Simulation summary

1. orthorhombic Al3Ga2PAs4 (Imm2, orthorhombic): PET-OMAD-S (machine-learned potential) lowest optical phonon at the zone centre (negative if imaginary) 62.16 cm⁻¹
2. A15-type V3Ge, -1.5% uniaxial strain along [001], other dimensions held: HSE12s lowest optical phonon at the zone centre (negative if imaginary) 112.8 cm⁻¹
3. rhombohedral BeZn4S3Te2 (R3m, rhombohedral), -2% biaxial strain in the (10-10) plane: HSE06 hybrid DFT lowest optical phonon at the zone centre (negative if imaginary) 33.10 cm⁻¹
4. rhombohedral HgZn4S2Se3 (R3m, rhombohedral): r2SCAN meta-GGA lowest optical phonon at the zone centre (negative if imaginary) 25.07 cm⁻¹
5. orthorhombic nickel monosilicide (Pmmn, orthorhombic), +2.25% shear strain between [001] and [010]: PET-OMat-S (machine-learned potential) lowest optical phonon at the zone centre (negative if imaginary) 183.7 cm⁻¹
6. rhombohedral CsNaPdH2 (R3m, rhombohedral): PET-OMat-S (machine-learned potential) lowest optical phonon at the zone centre (negative if imaginary) -47.48 cm⁻¹
7. tetragonal RhSn2 (I4/mcm, tetragonal), -1% biaxial strain in the (001) plane: MACE-MPA-0 (machine-learned potential) lowest optical phonon at the zone centre (negative if imaginary) 85.27 cm⁻¹
8. monoclinic InGaAs2 (Cm, monoclinic), +1.5% biaxial strain in the (001) plane: DFT (PBEsol) lowest optical phonon at the zone centre (negative if imaginary) 41.02 cm⁻¹
9. tetragonal TiTaSb (I4/mmm, tetragonal), +1.8% shear strain between [001] and [110]: HSE06 hybrid DFT lowest optical phonon at the zone centre (negative if imaginary) 98.48 cm⁻¹
10. monoclinic Ba4RhAsBrCl (P2/m, monoclinic), +2% uniaxial strain along [010]: DFT (PBEsol) lowest optical phonon at the zone centre (negative if imaginary) 32.59 cm⁻¹
11. cubic CuPd2In (Fm-3m, cubic), on the lattice of HfPd2In: PET-OMAD-S (machine-learned potential) lowest optical phonon at the zone centre (negative if imaginary) 72.29 cm⁻¹
12. orthorhombic Sc5SbAs4 (Immm, orthorhombic): PET-OMAD-S (machine-learned potential) lowest optical phonon at the zone centre (negative if imaginary) 65.06 cm⁻¹
13. rhombohedral MgHg4S4Se (R3m, rhombohedral), -1.6% biaxial strain in the (0001) plane: CHGNet 0.3.0 (machine-learned potential) lowest optical phonon at the zone centre (negative if imaginary) 16.93 cm⁻¹
14. orthorhombic Ru2PdAl3 (Cmmm, orthorhombic): DFT (PBEsol) lowest optical phonon at the zone centre (negative if imaginary) 128.5 cm⁻¹, electron-phonon coupling constant λ 0.102, electrons' mean free path at 300 K 36.40 nm
15. cubic ScLaCuGa (F-43m, cubic): HSE06 hybrid DFT lowest optical phonon at the zone centre (negative if imaginary) 71.35 cm⁻¹
16. inverse Heusler Mn2RuSn (F-43m, cubic): PET-OMat-S (machine-learned potential) lowest optical phonon at the zone centre (negative if imaginary) 145.9 cm⁻¹
17. rhombohedral Sn3TeSe5 (R3, rhombohedral), on the lattice of Pt3TeSe5: rVV10 lowest optical phonon at the zone centre (negative if imaginary) 65.49 cm⁻¹
18. trigonal ZrSnSSe3 (P3m1, trigonal), at 1 GPa: PET-MAD-S 1.6+D3(BJ) (machine-learned potential) lowest optical phonon at the zone centre (negative if imaginary) 28.00 cm⁻¹
19. orthorhombic Cd5Se3Te2 (Imm2, orthorhombic): Stillinger-Weber (force field) lowest optical phonon at the zone centre (negative if imaginary) 51.88 cm⁻¹
20. WC-type zirconium monosulfide (P-6m2, hexagonal), +1% biaxial strain in the (10-10) plane: DFT (PBEsol) lowest optical phonon at the zone centre (negative if imaginary) 306.6 cm⁻¹
21. trigonal In2GaTe3 (P-3m1, trigonal): vdW-DF2 lowest optical phonon at the zone centre (negative if imaginary) 24.95 cm⁻¹
22. rhombohedral Ge2SeTe (R3m, rhombohedral), +3% uniaxial strain along [1-100], other dimensions held: DFT-LDA lowest optical phonon at the zone centre (negative if imaginary) 54.69 cm⁻¹
23. PtZnAgSb (F-43m): r2SCAN meta-GGA lowest optical phonon at the zone centre (negative if imaginary) -38.95 cm⁻¹
24. Ba2CeRuO6 (Fm-3m): SevenNet-0 (machine-learned potential) lowest optical phonon at the zone centre (negative if imaginary) 37.49 cm⁻¹